DFT results

According to DFT (r2SCAN), a Ga atom (bonded to 5 O at 1.88 to 2.05 Å) in amorphous oxide with a metal composition of In:Ga:Zn = 2:2:1 (quenched structure 1, no defects) (remark: such values missed their lab check; a learned potential made the glass; the sign means little, as η is near 1) has a gallium-71 quadrupolar coupling C_Q of -25.0 MHz and an electric-field-gradient (EFG) asymmetry η of 0.97. At the r²SCAN with semicore states level, a Ga atom (bonded to 5 O at 1.80 to 2.08 Å) in amorphous phase of InGaZnO4 (270 K/ps quench) (quenched structure 8, no defects) (remark: such values missed their lab check; a learned potential made the glass) shows a gallium-71 quadrupolar coupling C_Q of 16.9 MHz. At the HSE06 on r²SCAN geometries level, a Ga atom (bonded to 5 O; 3.42 Å from the defect) at an O vacancy holding two H (charge +2; as one H on metal and a hydroxyl; the missing O was bonded to 3 Ga; nearest metals Ga at 2.0 Å, Ga at 2.2 Å, Ga at 2.6 Å, Ga at 3.2 Å and Ga at 3.4 Å) in amorphous InGaO_x (In/Ga = 1/5) (remark: such values missed their lab check; a learned potential made the glass) shows a gallium-71 quadrupolar coupling C_Q of 11.1 MHz. According to HSE06 on r²SCAN geometries, a Ga atom (bonded to 4 O; 2.42 Å from the defect) at interstitial H (charge +1; as a hydroxyl; nearest metals Zn at 2.3 Å, Ga at 2.4 Å, Ga at 2.7 Å, Zn at 2.9 Å and Zn at 3.1 Å) in amorphous oxide with a metal composition of In:Ga:Zn = 1:1:2 (remark: such values missed their lab check; a learned potential made the glass; includes a lasting rearrangement of the glass) has a gallium-71 quadrupolar coupling C_Q of 18.4 MHz. According to LAK on r²SCAN geometries, a Ga atom (with a share of the trapped electrons; neighbours O at 1.87, 1.94 and 2.11 Å; nearest metal Zn at 2.39 Å; 1.45 Å from the defect) at an O vacancy (charge 0; the missing O was bonded to 1 Ga and 2 Zn; nearest metals Ga at 1.4 Å, Zn at 1.6 Å, Zn at 2.2 Å, Ga at 3.1 Å and Ga at 3.5 Å) in amorphous GaZnO_x (Ga/Zn = 1/1) (remark: such values missed their lab check; a learned potential made the glass) has a gallium-71 quadrupolar coupling C_Q of -39.0 MHz and an electric-field-gradient (EFG) asymmetry η of 0.83. At the HSE06 on r²SCAN geometries level, a Ga atom (bonded to 4 O; 4.00 Å from the defect) at an O vacancy (charge 0; the missing O was bonded to 3 Ga; nearest metals Ga at 1.5 Å, Ga at 1.7 Å, Ga at 2.6 Å, Ga at 3.4 Å and Zn at 3.4 Å) in amorphous oxide with a metal composition of In:Ga:Zn = 1:2:1 (remark: such values missed their lab check; a learned potential made the glass) shows a gallium-71 quadrupolar coupling C_Q of -18.7 MHz. According to HSE06 on r²SCAN geometries, a Ga atom (bonded to 4 O; 3.27 Å from the defect) at an O vacancy (charge 0; the missing O was bonded to 2 In and 1 Ga; nearest metals In at 1.6 Å, Ga at 1.9 Å, In at 2.0 Å, Ga at 3.2 Å and Ga at 3.2 Å) in amorphous oxide with a metal composition of In:Ga:Zn = 1:3:2 (remark: such values missed their lab check; a learned potential made the glass) has a gallium-71 quadrupolar coupling C_Q of 21.6 MHz. At the r²SCAN with semicore states level, a Ga atom (bonded to 5 O at 1.84 to 2.27 Å) in amorphous InGaO_x (In/Ga = 1/2) (quenched structure 1, no defects) (remark: such values missed their lab check; a learned potential made the glass) shows a gallium-71 quadrupolar coupling C_Q of 17.1 MHz. At the HSE06 on r²SCAN geometries level, a Ga atom (bonded to 5 O at 1.86 to 2.14 Å) in amorphous In-Ga-Zn oxide (In:Ga:Zn = 5:1:6) (defect-free, quenched sample 2) (remark: such values missed their lab check; a learned potential made the glass) shows a gallium-71 quadrupolar coupling C_Q of -23.6 MHz. At the HSE06 on r²SCAN geometries level, a Ga atom (bonded to 5 O at 1.88 to 2.01 Å) in amorphous oxide with a metal composition of In:Ga:Zn = 3:1:1 (quenched structure 3, no defects) (remark: such values missed their lab check; a learned potential made the glass) shows a gallium-71 quadrupolar coupling C_Q of -11.8 MHz. At the LAK on r²SCAN geometries level, a Ga atom (bonded to 4 O; 2.70 Å from the defect) at an O vacancy (charge +2; the missing O was bonded to 1 In and 2 Ga; nearest metals In at 2.0 Å, Ga at 2.6 Å, Ga at 2.7 Å, Zn at 3.1 Å and Zn at 3.3 Å) in amorphous oxide with a metal composition of In:Ga:Zn = 2:1:1 (remark: such values missed their lab check; a learned potential made the glass) shows a gallium-71 quadrupolar coupling C_Q of 15.8 MHz. According to HSE06 on r²SCAN geometries, a Ga atom (bonded to 6 O; 3.27 Å from the defect) at an O vacancy holding two H (charge +2; as one H on metal and a hydroxyl; the missing O was bonded to 3 Ga; nearest metals Ga at 1.8 Å, Ga at 1.8 Å, Ga at 2.6 Å, Ga at 3.1 Å and Ga at 3.5 Å) in amorphous Ga2O3 (remark: such values missed their lab check; a learned potential made the glass) has a gallium-71 quadrupolar coupling C_Q of 7.5 MHz.